When P42/nmc-phase HfO2 whose cation sites are 12.5% La and whose O sites are 3.12% vacant, the vacancies compensating the dopant (coherent with the (001) plane of the polar phase at -2% biaxial strain, in its own most stable orientation, one SQS supercell (Hf28La4O62)) is calculated with r2SCAN+rVV10 (remark: this method missed its lab check; the polar phase is strongly distorted; the tetragonal cell is distorted, and is tetragonal only on average), the total energy difference with respect to the Pca2_1 ferroelectric film is -21.2 meV per formula unit.
We ran r2SCAN+rVV10 on P42/nmc-phase ZrO2 whose cation sites are 3.12% Zn and whose O sites are 1.56% vacant, the vacancies compensating the dopant (coherent with the (111) plane of the polar phase at +2% biaxial strain, in its own most stable orientation, one SQS supercell (Zr31ZnO63)) (remark: this method missed its lab check; the tetragonal cell is distorted, and is tetragonal only on average) and found that its total energy difference with respect to the Pca2_1 ferroelectric film is 0.2 meV per formula unit.
When polar orthorhombic (Pca21) Hf0.5Zr0.5O2 with La on 12.5% of the cation sites and compensating vacancies on 3.12% of the O sites (clamped to the polar phase's (111) plane at +2% biaxial strain, in its own lowest orientation, one quasi-random Hf14Zr14La4O62 cell) is calculated with HSE06 on r2SCAN+rVV10 geometries (remark: not checked against measurements; the polar phase is strongly distorted; the best-oriented polar phase is strongly distorted), the total energy difference with respect to the Pca2_1 ferroelectric film is -4.5 meV per formula unit.
We ran DFT-PBEsol on In-substituted polar orthorhombic ZrO2 with In on 6.25% of cation sites and 1.56% of the O sites vacant to compensate it (coherent with the (001) plane of the polar phase at +2% biaxial strain, in its own most stable orientation, one SQS supercell (Zr30In2O63)) (remark: not checked against measurements) and found that its total energy difference with respect to the Pca2_1 ferroelectric film is -12.0 meV per formula unit.
When Ti-doped antipolar orthorhombic Pbca ZrO2 with 12.5% of the cation sites occupied by Ti (coherent with the (001) plane of the polar phase at +2% biaxial strain, in its own most stable orientation, one SQS supercell (Zr28Ti4O64)) is calculated with DFT (LDA) (remark: not checked against measurements), the total energy difference with respect to the Pca2_1 ferroelectric film is -11.2 meV per formula unit.
We ran r2SCAN+rVV10 on P42/nmc-phase HfO2 whose cation sites are 6.25% Sr and whose O sites are 3.12% vacant, the vacancies compensating the dopant (coherent with the (111) plane of the polar phase at -2% biaxial strain, in its own most stable orientation, one SQS supercell (Hf30Sr2O62)) (remark: this method missed its lab check; the tetragonal cell is distorted, and is tetragonal only on average) and found that its total energy difference with respect to the Pca2_1 ferroelectric film is -34.7 meV per formula unit.
When P42/nmc-phase HfO2 whose cation sites are 6.25% Y and whose O sites are 1.56% vacant, the vacancies compensating the dopant (coherent with the (001) plane of the polar phase at -2% biaxial strain, in its own most stable orientation, one SQS supercell (Hf30Y2O63)) is calculated with DFT-r2SCAN (remark: the same calculation in r2SCAN+rVV10 missed its lab check), the total energy difference with respect to the Pca2_1 ferroelectric film is 39.7 meV per formula unit.
We ran DFT-r2SCAN on substoichiometric polar Pca2_1 Hf0.5Zr0.5O2 with uncompensated oxygen vacancies occupying 3.12% of the O sublattice (coherent with the (001) plane of the polar phase at -2% biaxial strain, in its own most stable orientation, one SQS supercell (Hf16Zr16O62)) (remark: not checked against measurements) and found that its total energy difference with respect to the Pca2_1 ferroelectric film is -20.3 meV per formula unit.
We ran r2SCAN+rVV10 on tetragonal (P42/nmc) HfO2 with La on 6.25% of the cation sites and compensating vacancies on 1.56% of the O sites (clamped to the polar phase's (111) plane at +3% biaxial strain, in its own lowest orientation, one quasi-random Hf30La2O63 cell) (remark: this method missed its lab check; the tetragonal cell is distorted, and is tetragonal only on average) and found that its total energy difference with respect to the Pca2_1 ferroelectric film is -0.4 meV per formula unit.
When P21/c Hf0.5Zr0.5O2 (coherent with the (101) plane of the polar phase at -1% biaxial strain, in its own most stable orientation, one SQS supercell (Hf16Zr16O64)) is calculated with DFT-r2SCAN (remark: not checked against measurements; the monoclinic phase is strongly distorted), the total energy difference with respect to the Pca2_1 ferroelectric film is 33.7 meV per formula unit.
When polar orthorhombic (Pca21) HfO2 with Ce on 12.5% of the cation sites (coherent with the (001) plane of the polar phase at +2% biaxial strain, in its own most stable orientation, one SQS supercell (Hf28Ce4O64)) is calculated with HSE06 on r2SCAN+rVV10 geometries (remark: not checked against measurements), the total energy difference with respect to the Pca2_1 ferroelectric film is -11.5 meV per formula unit.
When tetragonal (P42/nmc) HfO2 with Ca on 6.25% of the cation sites and compensating vacancies on 3.12% of the O sites (clamped to the polar phase's (001) plane at +2% biaxial strain, in its own lowest orientation, one quasi-random Hf30Ca2O62 cell) is calculated with r2SCAN+rVV10 (remark: this method missed its lab check; the tetragonal cell is distorted, and is tetragonal only on average), the total energy difference with respect to the Pca2_1 ferroelectric film is 6.7 meV per formula unit.
When anion-doped polar o-ZrO2 with 3.12% of the anion sites occupied by N and 1.56% of the O sites vacant as charge compensation (Zr32O61N2 supercell in its lowest-energy orientation, clamped to the +2% biaxially strained (111) plane of the polar phase) is calculated with DFT (LDA) (remark: not checked against measurements), the total energy difference with respect to the Pca2_1 ferroelectric film is 0.0 meV per formula unit.
We ran r2SCAN+rVV10 on non-polar orthorhombic (Pbcn) HfO2 with Y on 6.25% of the cation sites and Ta on 6.25% of the cation sites (clamped to the polar phase's (001) plane at -2% biaxial strain, in its own lowest orientation, one quasi-random Hf28Y2Ta2O64 cell) (remark: not checked against measurements) and found that its total energy difference with respect to the Pca2_1 ferroelectric film is 25.5 meV per formula unit.
We ran DFT-r2SCAN on HfO2 with the monoclinic P21/c structure, Gd acceptors on 6.25% of the cation sublattice, O-site vacancies (1.56%) providing charge compensation (coherent with the (001) plane of the polar phase at +1% biaxial strain, in its own most stable orientation, one SQS supercell (Hf30Gd2O63)) (remark: not checked against measurements) and found that its total energy difference with respect to the Pca2_1 ferroelectric film is -40.7 meV per formula unit.
When polar orthorhombic (Pca21) ZrO2 with Be on 3.12% of the cation sites and compensating vacancies on 1.56% of the O sites (clamped to the polar phase's (111) plane at +2% biaxial strain, in its own lowest orientation, one quasi-random Zr31BeO63 cell) is calculated with DFT-r2SCAN (remark: not checked against measurements), the total energy difference with respect to the Pca2_1 ferroelectric film is 0.0 meV per formula unit.
We ran HSE06 on r2SCAN+rVV10 geometries on antipolar orthorhombic (Pbca) Hf0.5Zr0.5O2 doped with 6.25 cat.% Ca, charge-compensated by oxygen vacancies on 3.12% of the O sites (coherent with the (111) plane of the polar phase at 0% biaxial strain, in its own most stable orientation, one SQS supercell (Hf15Zr15Ca2O62)) (remark: not checked against measurements) and found that its total energy difference with respect to the Pca2_1 ferroelectric film is -11.9 meV per formula unit.
We ran DFT (LDA) on HfO2 with the monoclinic P21/c structure, Sc acceptors on 6.25% of the cation sublattice, O-site vacancies (1.56%) providing charge compensation (coherent with the (001) plane of the polar phase at 0% biaxial strain, in its own most stable orientation, one SQS supercell (Hf30Sc2O63)) (remark: not checked against measurements) and found that its total energy difference with respect to the Pca2_1 ferroelectric film is -43.6 meV per formula unit.
When antipolar orthorhombic (Pbca) Hf0.5Zr0.5O2 doped with 3.12 cat.% Ba, charge-compensated by oxygen vacancies on 1.56% of the O sites (coherent with the (111) plane of the polar phase at +1% biaxial strain, in its own most stable orientation, one SQS supercell (Zr16Hf15BaO63)) is calculated with DFT-r2SCAN (remark: not checked against measurements), the total energy difference with respect to the Pca2_1 ferroelectric film is -7.8 meV per formula unit.
When antipolar orthorhombic (Pbca) HfO2 with Lu on 6.25% of the cation sites and compensating vacancies on 1.56% of the O sites (clamped to the polar phase's (001) plane at -2% biaxial strain, in its own lowest orientation, one quasi-random Hf30Lu2O63 cell) is calculated with r2SCAN+rVV10 (remark: not checked against measurements), the total energy difference with respect to the Pca2_1 ferroelectric film is -47.0 meV per formula unit.
When P42/nmc-phase Hf0.5Zr0.5O2 whose cation sites are 6.25% Mg and whose O sites are 3.12% vacant, the vacancies compensating the dopant (coherent with the (001) plane of the polar phase at -2% biaxial strain, in its own most stable orientation, one SQS supercell (Hf15Zr15Mg2O62)) is calculated with DFT-r2SCAN (remark: the same calculation in r2SCAN+rVV10 missed its lab check), the total energy difference with respect to the Pca2_1 ferroelectric film is -3.8 meV per formula unit.
When antipolar orthorhombic Pbca ZrO2 with 3.12% uncompensated O vacancies on the O sites (Zr32O62 supercell in its lowest-energy orientation, clamped to the 0% biaxially strained (111) plane of the polar phase) is calculated with DFT-PBEsol (remark: not checked against measurements), the total energy difference with respect to the Pca2_1 ferroelectric film is -13.4 meV per formula unit.
When polar orthorhombic (Pca21) Hf0.5Zr0.5O2 with Ce on 12.5% of the cation sites (coherent with the (111) plane of the polar phase at +2% biaxial strain, in its own most stable orientation, one SQS supercell (Hf14Zr14Ce4O64)) is calculated with r2SCAN+rVV10 (remark: not checked against measurements), the total energy difference with respect to the Pca2_1 ferroelectric film is 0.0 meV per formula unit.
When P42/nmc-phase ZrO2 whose cation sites are 6.25% Ga and whose O sites are 1.56% vacant, the vacancies compensating the dopant (coherent with the (001) plane of the polar phase at -2% biaxial strain, in its own most stable orientation, one SQS supercell (Zr30Ga2O63)) is calculated with r2SCAN+rVV10 (remark: this method missed its lab check), the total energy difference with respect to the Pca2_1 ferroelectric film is -13.6 meV per formula unit.